Simulation summary

| compound | space group | system | theory | remark | overall reaction energy per removed atom [eV] |
|---|---|---|---|---|---|
| amorphous HfOF2 (a-HfOF2) | - | reaction Hf* + 4 F* + 4 SiH4(g) → Hf vacancy + HfH4(g) + 4 SiH3F(g) at a top Hf atom (originally bonded to 6 F), 1.39 nm² surface cell | ωB97M-V//r2SCAN+rVV10 | r2SCAN+rVV10 missed its lab check on which materials etch; one site of one small amorphous model | 7.66 |
| CoF2 (bulk) | P42/mnm | etch reaction CoF2(s) + 2 Hhfac(g) → Co(hfac)2(g) + 2 HF(g) | rev-vdW-DF2//r2SCAN+rVV10 | only r2SCAN+rVV10 has a lab check's verdict; another spin state is close in energy | 0.81 |
| fluorinated m-ZrO2(-111) with 18.0 F/nm² | - | reaction Zr* + 4 F* + HCOOH(g) → Zr vacancy + ZrF3(HCOO)(g) + HF(g) at a top Zr atom (originally bonded to 6 F; already out on the surface, 6.4 Å from its lattice site), reconstructed surface, 1.33 nm² cell | r2SCAN+rVV10 | this method missed its lab check on which materials etch; the surface has many rebuilt forms, and lower ones may exist; the surface is metastable, as it has a lower form | 2.74 |
| (001) SnF4 surface | - | reaction Sn* + 4 F* + 3 Si(CH3)3(OCH3)(g) → Sn vacancy + SnF(OCH3)3(g) + 3 SiF(CH3)3(g) at a top Sn atom (originally bonded to 6 F), 1.65 nm² surface cell | r2SCAN+rVV10 | this method missed its lab check on which materials etch | 3.77 |
| (10-10) LaCl3 surface | - | reaction La* + 3 Cl* + 2 Hacnac(g) → La vacancy + LaCl(acnac)2(g) + 2 HCl(g) (acnac = 4-iminopent-2-en-2-olate) at a top La atom (originally bonded to 8 Cl), 1.96 nm² surface cell | r2SCAN+rVV10 | this method missed its lab check on which materials etch | 4.86 |
| CdF2(111) | - | reaction Cd* + 2 F* + SiI4(g) → Cd vacancy + CdFI(g) + SiFI3(g) at a top Cd atom (originally bonded to 7 F), 1.50 nm² cell | RPBE//r2SCAN+rVV10 | r2SCAN+rVV10 missed its lab check on which materials etch | 0.74 |
| NiF2(110) | - | reaction Ni* + 2 F* + Ga(NMe2)3(g) → Ni vacancy + NiF(NMe2)(g) + GaF(NMe2)2(g) at a top Ni atom (originally bonded to 5 F), 1.20 nm² cell | HSE06-D3(BJ)//r2SCAN+rVV10 | r2SCAN+rVV10 missed its lab check on which materials etch | 4.71 |
| (110) MgF2 surface | - | reaction Mg* + 2 F* + Htfac(g) → Mg vacancy + MgF(tfac)(g) + HF(g) (tfac = trifluoroacetylacetonate) at a top Mg atom (originally bonded to 5 F), 1.58 nm² surface cell | rev-vdW-DF2//r2SCAN+rVV10 | r2SCAN+rVV10 missed its lab check on which materials etch | 4.69 |
| GaF3(01-12) at its sixfold site | - | reaction Ga* + 3 F* + TMEDA(g) → Ga vacancy + GaF3(TMEDA)(g) (TMEDA = tetramethylethylenediamine) at a top Ga atom (originally bonded to 6 F), 2.01 nm² cell | r2SCAN+rVV10 | not checked against measurements | 2.30 |
| Al2O3 (bulk) | R-3c | etch reaction 1/2 Al2O3(s) + 3 CH3SH(g) → Al(SCH3)3(g) + 1.5 H2O(g) | r2SCAN+rVV10 | - | 3.17 |
| (-111) HfF4 surface | - | reaction Hf* + 4 F* + 2 HCl(g) → Hf vacancy + HfF2Cl2(g) + 2 HF(g) at a top Hf atom (originally bonded to 6 F), 1.78 nm² surface cell | ωB97M-V//r2SCAN+rVV10 | r2SCAN+rVV10 missed its lab check on which materials etch | 3.31 |
| β-ZrF4(100) with one added ZrF4 unit | - | reaction Zr* + 4 F* + CF3COOH(g) → ZrF3(CF3COO)(g) + HF(g) at the added Zr atom (originally bonded to 6 F), 1.54 nm² cell | HSE06-D3(BJ)//r2SCAN+rVV10 | r2SCAN+rVV10 missed its lab check on which materials etch | 1.91 |
| InF3 (bulk) | R-3c | etch reaction InF3(s) + 2 PEt3(g) → InF3(PEt3)2(g) | RPBE//r2SCAN+rVV10 | only r2SCAN+rVV10 has a lab check's verdict | 0.02 |
| AlF3 (bulk) | R-3c | etch reaction AlF3(s) + 2 CH3COOH(g) → AlF(CH3COO)2(g) + 2 HF(g) | HSE06-D3(BJ)//r2SCAN+rVV10 | only r2SCAN+rVV10 has a lab check's verdict | 2.70 |
| CuCl (bulk) | F-43m | etch reaction CuCl(s) + PEt3(g) → CuCl(PEt3)(g) | RPBE//r2SCAN+rVV10 | only r2SCAN+rVV10 has a lab check's verdict | -0.84 |
| α-PdCl2(110) | - | reaction Pd* + 2 Cl* + 2 HNMe2(g) → Pd vacancy + Pd(NMe2)2(g) + 2 HCl(g) at a top Pd atom (originally bonded to 4 Cl), 1.55 nm² cell | RPBE//r2SCAN+rVV10 | r2SCAN+rVV10 missed its lab check on which materials etch | 3.08 |
| chlorinated (-111) facet of m-HfO2 carrying 9.2 Cl per square nanometre | - | reaction Hf* + 4 Cl* + 2 iPrOH(g) → Hf vacancy + HfCl2(OiPr)2(g) + 2 HCl(g) at a top Hf atom (originally bonded to 4 O and 3 Cl), 1.31 nm² surface cell | rev-vdW-DF2//r2SCAN+rVV10 | r2SCAN+rVV10 missed its lab check on which materials etch; includes the strain of a crowded layer; may include a rearrangement of the surface | 0.89 |
| CaO (bulk) | Fm-3m | etch reaction CaO(s) + 2 HCl(g) + 2 CO(g) → CaCl2(CO)2(g) + H2O(g) | RPBE//r2SCAN+rVV10 | only r2SCAN+rVV10 has a lab check's verdict | -0.49 |
| fluorinated rutile SnO2(110) surface with F coverage of 9.3 nm⁻² | - | reaction Sn* + 4 F* + 2 PEt3(g) → Sn vacancy + SnF4(PEt3)2(g) at a top Sn atom (originally bonded to 5 O and 1 F), 1.29 nm² surface cell | ωB97M-V//r2SCAN+rVV10 | not checked against measurements; sensitive to the slab's thickness | 3.21 |
| bulk LaF3 | P-3c1 | etch reaction LaF3(s) + 3 Hdmae(g) → La(dmae)3(g) + 3 HF(g) (dmae = 2-dimethylaminoethoxide) | RPBE//r2SCAN+rVV10 | only r2SCAN+rVV10 has a lab check's verdict | 4.02 |
| ZnCl2 (bulk) | Pna21 | etch reaction ZnCl2(s) + 2 HI(g) → ZnI2(g) + 2 HCl(g) | ωB97M-V//r2SCAN+rVV10 | only r2SCAN+rVV10 has a lab check's verdict | 1.04 |
| (10-14) MnCl2 surface | - | reaction Mn* + 2 Cl* + HI(g) → Mn vacancy + MnClI(g) + HCl(g) at a top Mn atom (originally bonded to 5 Cl), 1.58 nm² surface cell | RPBE//r2SCAN+rVV10 | r2SCAN+rVV10 missed its lab check on which materials etch | 0.96 |
| fluorinated MgO(111), with 13.1 F per nm² | - | reaction Mg* + 2 F* + 2 HCl(g) → Mg vacancy + MgCl2(g) + 2 HF(g) at a top Mg atom (originally bonded to 3 O and 3 F), 1.22 nm² surface cell | r2SCAN+rVV10 | this method missed its lab check on which materials etch | 6.74 |
| amorphous HfF4 | - | reaction Hf* + 4 F* + 4 Ga(NMe2)3(g) → Hf vacancy + Hf(NMe2)4(g) + 4 GaF(NMe2)2(g) at a top Hf atom (originally bonded to 6 F), 1.39 nm² cell | RPBE//r2SCAN+rVV10 | r2SCAN+rVV10 missed its lab check on which materials etch; one site of one small amorphous model | 2.28 |
| (10-14) surface of NiCl2 with one extra NiCl2 unit | - | reaction Ni* + 2 Cl* + HBr(g) → NiClBr(g) + HCl(g) at the added Ni atom (originally bonded to 4 Cl), 1.44 nm² surface cell | r2SCAN+rVV10 | this method missed its lab check on which materials etch | 1.32 |
| β-PbF2 (111) facet | - | reaction Pb* + 2 F* + Zn(C2H5)2(g) → Pb vacancy + PbF(C2H5)(g) + ZnF(C2H5)(g) at a top Pb atom (originally bonded to 7 F), 1.35 nm² surface cell | r2SCAN+rVV10 | this method missed its lab check on which materials etch; may include a rearrangement of the surface; the vacancy's form may be peculiar to r2SCAN+rVV10 | 3.17 |
| BaF2(111) | - | reaction Ba* + 2 F* + 2 Si(CH3)3(OCH3)(g) → Ba vacancy + Ba(OCH3)2(g) + 2 SiF(CH3)3(g) at a top Ba atom (originally bonded to 7 F), 1.48 nm² cell | RPBE//r2SCAN+rVV10 | r2SCAN+rVV10 missed its lab check on which materials etch | 4.61 |
| (010) surface of YF3 with one extra YF3 unit | - | reaction Y* + 3 F* + Sn(acac)2(g) → YF2(acac)(g) + SnF(acac)(g) at the added Y atom (originally bonded to 6 F), 1.66 nm² surface cell | HSE06-D3(BJ)//r2SCAN+rVV10 | r2SCAN+rVV10 missed its lab check on which materials etch | 2.24 |
| fluorinated anatase TiO2(101) with an F coverage of 10.3 nm⁻² | - | reaction Ti* + 4 F* + 3 HI(g) → Ti vacancy + TiFI3(g) + 3 HF(g) at a top Ti atom (originally bonded to 4 O and 2 F), 1.16 nm² surface cell | HSE06-D3(BJ)//r2SCAN+rVV10 | r2SCAN+rVV10 missed its lab check on which materials etch | 4.28 |